DFT results

At the r2SCAN+U level, BrCe2IO2 (P4mm, tetragonal) shows a Ce 5d electron count per atom (filled states) of 1.2, a DOS-weighted average of E − E_VBM over occupied Ce 5d states of -4.45 eV, a Ce 4f electron count per atom (filled states) of 1.2, a DOS-weighted average of E − E_VBM over occupied Ce 4f states of -0.51 eV, an O 2p electron count per atom (filled states) of 4.7 and a DOS-weighted average of E − E_VBM over occupied O 2p states of -4.16 eV. According to r2SCAN meta-GGA, CaAl (Cmcm) has an Al 3p electron count per atom (filled states) of 2.9 and an occupied Al 3p band center relative to the Fermi level of -2.08 eV. At the r2SCAN meta-GGA level, GaIn3Pd4Sr2 (P-4m2, tetragonal) shows a Ga 4s electron count per atom (filled states) of 1.4, an occupied Ga 4s band center relative to the Fermi level of -6.14 eV, a Ga 4p electron count per atom (filled states) of 2.2 and an occupied Ga 4p band center relative to the Fermi level of -2.54 eV. At the r2SCAN meta-GGA level, Ce2PdSi3 (P6/mmm) shows a Ce 5d electron count per atom (filled states) of 2.2, an occupied Ce 5d band center relative to the Fermi level of -2.45 eV, a Ce 4f electron count per atom (filled states) of 1.1, an occupied Ce 4f band center relative to the Fermi level of -0.32 eV, a Pd 4d electron count per atom (filled states) of 9.2 and an occupied Pd 4d band center relative to the Fermi level of -3.91 eV. According to r2SCAN meta-GGA, ClF5Rb2Tc (I4mm, tetragonal) has a F 2p electron count per atom (filled states) of 5.6 and a DOS-weighted average of E − E_VBM over occupied F 2p states of -3.92 eV. According to r2SCAN meta-GGA, CsTl2InF6 (R-3m) has an In 5s electron count per atom (filled states) of 0.4, a DOS-weighted average of E − E_VBM over occupied In 5s states of -4.45 eV, an In 5p electron count per atom (filled states) of 0.6, a DOS-weighted average of E − E_VBM over occupied In 5p states of -3.16 eV, a F 2p electron count per atom (filled states) of 5.7 and a DOS-weighted average of E − E_VBM over occupied F 2p states of -2.01 eV. According to r2SCAN meta-GGA, Mo2Pd8V (C2/m, monoclinic) has a V 3d electron count per atom (filled states) of 3.7, an occupied V 3d band center relative to the Fermi level of -1.85 eV, a Mo 4d electron count per atom (filled states) of 5.1, an occupied Mo 4d band center relative to the Fermi level of -2.57 eV, a Pd 4d electron count per atom (filled states) of 9.2 and an occupied Pd 4d band center relative to the Fermi level of -3.19 eV. According to r2SCAN meta-GGA, Cr19S30 (P-1) has a Cr 3d electron count per atom (filled states) of 4.7, an occupied Cr 3d band center relative to the Fermi level of -2.30 eV, a S 3p electron count per atom (filled states) of 4.6 and an occupied S 3p band center relative to the Fermi level of -3.07 eV. At the r2SCAN meta-GGA level, C5La4Ni3 (C2/m, monoclinic) shows a La 5d electron count per atom (filled states) of 2.0, an occupied La 5d band center relative to the Fermi level of -2.53 eV, a La 4f electron count per atom (filled states) of 0.2, an occupied La 4f band center relative to the Fermi level of -2.16 eV, a Ni 3d electron count per atom (filled states) of 8.7 and an occupied Ni 3d band center relative to the Fermi level of -2.18 eV. According to r2SCAN+rVV10, BiCa2Sn2 (P4/mbm, tetragonal) has a Bi 6p electron count per atom (filled states) of 3.5 and an occupied Bi 6p band center relative to the Fermi level of -2.73 eV. According to r2SCAN meta-GGA, VMoRh6 (P4/mmm) has a V 3d electron count per atom (filled states) of 3.7, an occupied V 3d band center relative to the Fermi level of -2.55 eV, a Mo 4d electron count per atom (filled states) of 5.0, an occupied Mo 4d band center relative to the Fermi level of -3.55 eV, a Rh 4d electron count per atom (filled states) of 8.2 and an occupied Rh 4d band center relative to the Fermi level of -3.35 eV. At the r2SCAN meta-GGA level, Ba2GaSi (P21/m) shows a Si 3p electron count per atom (filled states) of 3.6 and an occupied Si 3p band center relative to the Fermi level of -1.71 eV. At the r2SCAN meta-GGA level, Ga4IrRu2Sr (R-3m, rhombohedral) shows a Ga 4p electron count per atom (filled states) of 2.2 and an occupied Ga 4p band center relative to the Fermi level of -3.36 eV. At the r2SCAN+rVV10 level, Ta2PtSe6 (C2/m) shows a Pt 5d electron count per atom (filled states) of 8.7, an occupied Pt 5d band center relative to the Fermi level of -3.34 eV, a Ta 5d electron count per atom (filled states) of 3.8, a Se 4p electron count per atom (filled states) of 4.3 and an occupied Se 4p band center relative to the Fermi level of -3.42 eV. According to r2SCAN meta-GGA, AlLa2Pd3Si4 (P-4m2, tetragonal) has a La 5d electron count per atom (filled states) of 2.3, an occupied La 5d band center relative to the Fermi level of -2.73 eV, a La 4f electron count per atom (filled states) of 0.2, an occupied La 4f band center relative to the Fermi level of -1.99 eV, a Pd 4d electron count per atom (filled states) of 9.2 and an occupied Pd 4d band center relative to the Fermi level of -4.12 eV. At the r2SCAN meta-GGA level, GeOsZr (P-62m, hexagonal) shows a Ge 4p electron count per atom (filled states) of 3.0 and an occupied Ge 4p band center relative to the Fermi level of -4.03 eV. At the r2SCAN meta-GGA level, CO7Sc2Si (P-1, triclinic) shows an O 2p electron count per atom (filled states) of 4.9 and a DOS-weighted average of E − E_VBM over occupied O 2p states of -3.04 eV. At the r2SCAN+U level, Gd5Mo2O12 (P1, triclinic) shows a Gd 5d electron count per atom (filled states) of 1.2, a DOS-weighted average of E − E_VBM over occupied Gd 5d states of -3.65 eV, a Gd 4f electron count per atom (filled states) of 7.1, a DOS-weighted average of E − E_VBM over occupied Gd 4f states of -3.42 eV, a Mo 4d electron count per atom (filled states) of 3.7 and a DOS-weighted average of E − E_VBM over occupied Mo 4d states of -4.52 eV. At the r2SCAN meta-GGA level, Y5Tc2O12 (C2/m) shows an Y 4d electron count per atom (filled states) of 1.2, a DOS-weighted average of E − E_VBM over occupied Y 4d states of -3.59 eV, a Tc 4d electron count per atom (filled states) of 4.7, a DOS-weighted average of E − E_VBM over occupied Tc 4d states of -4.33 eV, an O 2p electron count per atom (filled states) of 4.9 and a DOS-weighted average of E − E_VBM over occupied O 2p states of -3.43 eV. According to r2SCAN meta-GGA, Sc6SbAs2Te3 (C2/m) has an As 4s electron count per atom (filled states) of 1.6, an occupied As 4s band center relative to the Fermi level of -11.59 eV, an As 4p electron count per atom (filled states) of 4.1, an occupied As 4p band center relative to the Fermi level of -3.51 eV, a Te 5s electron count per atom (filled states) of 1.7 and an occupied Te 5s band center relative to the Fermi level of -12.40 eV. According to r2SCAN meta-GGA, Co3Pt3Zr2 (Pmmm, orthorhombic) has a Zr 4d electron count per atom (filled states) of 3.1, an occupied Zr 4d band center relative to the Fermi level of -3.35 eV, a Co 3d electron count per atom (filled states) of 7.8, an occupied Co 3d band center relative to the Fermi level of -1.98 eV, a Pt 5d electron count per atom (filled states) of 8.9 and an occupied Pt 5d band center relative to the Fermi level of -4.07 eV. According to r2SCAN meta-GGA, La6Mg5Sb (Cmmm, orthorhombic) has a Sb 5p electron count per atom (filled states) of 3.7 and an occupied Sb 5p band center relative to the Fermi level of -2.63 eV. At the r2SCAN meta-GGA level, As4AuPt3Sr2 (P-4m2, tetragonal) shows an As 4p electron count per atom (filled states) of 3.8 and an occupied As 4p band center relative to the Fermi level of -4.00 eV. At the r2SCAN meta-GGA level, Sr2PdPt3As4 (P-4m2) shows a Pd 4d electron count per atom (filled states) of 9.3, an occupied Pd 4d band center relative to the Fermi level of -3.08 eV, a Pt 5d electron count per atom (filled states) of 9.0, an occupied Pt 5d band center relative to the Fermi level of -3.69 eV, an As 4s electron count per atom (filled states) of 1.7 and an occupied As 4s band center relative to the Fermi level of -11.49 eV. At the r2SCAN meta-GGA level, Sc5Mg2Ni2Cu (P4/mbm) shows a Sc 3d electron count per atom (filled states) of 2.0, an occupied Sc 3d band center relative to the Fermi level of -1.62 eV, a Ni 3d electron count per atom (filled states) of 8.9, an occupied Ni 3d band center relative to the Fermi level of -2.31 eV, a Cu 3d electron count per atom (filled states) of 9.7 and an occupied Cu 3d band center relative to the Fermi level of -3.40 eV. At the r2SCAN meta-GGA level, Ni2SiZn (Fm-3m, cubic) shows a Ni 3d electron count per atom (filled states) of 9.0, an occupied Ni 3d band center relative to the Fermi level of -2.38 eV, a Zn 3d electron count per atom (filled states) of 9.9, an occupied Zn 3d band center relative to the Fermi level of -8.00 eV, a Si 3p electron count per atom (filled states) of 3.4 and an occupied Si 3p band center relative to the Fermi level of -5.03 eV. At the r2SCAN meta-GGA level, Ce2TiReN6 (P21/c) shows a Ce 5d electron count per atom (filled states) of 1.5, an occupied Ce 5d band center relative to the Fermi level of -4.06 eV, a Ce 4f electron count per atom (filled states) of 1.0, an occupied Ce 4f band center relative to the Fermi level of -1.96 eV, a Ti 3d electron count per atom (filled states) of 2.2 and an occupied Ti 3d band center relative to the Fermi level of -3.77 eV. At the r2SCAN meta-GGA level, LaNi2P2Y (P-3m1, trigonal) shows a La 5d electron count per atom (filled states) of 2.2, a La 4f electron count per atom (filled states) of 0.2, an occupied La 4f band center relative to the Fermi level of -2.00 eV, an Y 4d electron count per atom (filled states) of 2.1, a Ni 3d electron count per atom (filled states) of 8.9 and an occupied Ni 3d band center relative to the Fermi level of -1.98 eV. At the r2SCAN meta-GGA level, BiGeLaRh2 (P4/nmm, tetragonal) shows a Ge 4s electron count per atom (filled states) of 1.3, an occupied Ge 4s band center relative to the Fermi level of -8.93 eV, a Ge 4p electron count per atom (filled states) of 2.7, an occupied Ge 4p band center relative to the Fermi level of -3.08 eV, a Bi 6s electron count per atom (filled states) of 1.6 and an occupied Bi 6s band center relative to the Fermi level of -11.65 eV. According to r2SCAN meta-GGA, Al2BaO6Te (C2/c, monoclinic) has a Ba 5p electron count per atom (filled states) of 5.9, a DOS-weighted average of E − E_VBM over occupied Ba 5p states of -10.39 eV, an Al 3p electron count per atom (filled states) of 0.7, a DOS-weighted average of E − E_VBM over occupied Al 3p states of -3.74 eV, a Te 5s electron count per atom (filled states) of 1.4 and a DOS-weighted average of E − E_VBM over occupied Te 5s states of -8.23 eV. According to r2SCAN meta-GGA, CoNiPdS4 (Imma, orthorhombic) has a Ni 3d electron count per atom (filled states) of 8.5, an occupied Ni 3d band center relative to the Fermi level of -2.86 eV, a Co 3d electron count per atom (filled states) of 7.7, an occupied Co 3d band center relative to the Fermi level of -2.07 eV, a Pd 4d electron count per atom (filled states) of 8.9 and an occupied Pd 4d band center relative to the Fermi level of -3.14 eV. At the r2SCAN+rVV10 level, AlCsSe4Th (P21/m, monoclinic) shows a Cs 5p electron count per atom (filled states) of 6.0, a DOS-weighted average of E − E_VBM over occupied Cs 5p states of -8.00 eV, an Al 3p electron count per atom (filled states) of 1.7, a Th 6d electron count per atom (filled states) of 2.2, a Th 5f electron count per atom (filled states) of 0.6 and a DOS-weighted average of E − E_VBM over occupied Th 5f states of -1.42 eV.